Computed values

| Compound | Space group | Case | Functional | Result |
|---|---|---|---|---|
| Sc2WB6 | P6_3/mmc, hexagonal | (10-12) facet | DFT-r2SCAN | E_surf 3.10 J/m2 |
| defect pyrochlore CsW2O6 | - | - | r²SCAN+rVV10 | theoretical bandgap 0.00 eV |
| Li4ON2 | P4/mmm | - | DFT-r2SCAN | bulk modulus K 68 GPa |
| SrAl2C2 | P-3m1, trigonal | - | DFT-r2SCAN | crystallographic density Dx 3.90 g/cc; energy relative to competing phases -6 meV per atom; atomization energy per atom 5.07 eV/atom |
| NaAgSb2 | P2_12_12_1, orthorhombic | - | AMSET without the carriers' screening of phonons (r²SCAN's bands fitted to HSE06's, with spin-orbit coupling) | Seebeck coefficient calculated with AMSET at 900 K and an electron concentration of 10¹⁹ cm⁻³ -250 μV K⁻¹; electron POP scattering rate at 900 K (undoped crystal) 77.2 per ps; relative contribution of polar optical phonons to electron scattering in the pure crystal at 900 K 93 % |
| K2MgSb | P4/nmm, tetragonal | - | DFT-r2SCAN | bulk modulus K 10 GPa |
| Zn4Te3S | Pmn21 | - | r²SCANh | ion-clamped dielectric constant 6.81; lowest optical phonon frequency at Γ 46 1/cm; wavenumber of the highest vibrational mode at the Brillouin zone center with TO–LO splitting 311 1/cm |
| zinc cyanamide (ZnCN2) | R-3m, rhombohedral | temperature: 300 | Boltzmann equation in the hybrid HSE06 | average phonon broadening relative to mode frequency at room temperature from the BTE with the HSE06 hybrid functional 8.32 % |
| ScGa3HO5 | C2/m, monoclinic | - | DFT-HSE06 | cell volume per atom 13.7 Å3/atom |
| Sr2Mg2Sb3 | C2/m, monoclinic | - | r²SCAN+rVV10 | total magnetic moment per atom 0.00 μ_B/atom |
| Lu2Ir5InB2 | Cmmm, orthorhombic | - | r²SCAN, with independent particles | film k at 193 nm 1.98; film RI at 193 nm 2.14; thickness giving an optical density (OD) of 3 at a wavelength of 193 nm 53 nm |
| Mg2SnBi4 | R3m, rhombohedral | - | DFT-r2SCAN | crystallographic density Dx 7.51 g/cc; energy relative to competing phases 98 meV per atom; atomization energy per atom 2.32 eV/atom; density of states at the Fermi level 0.012 per eV per atom |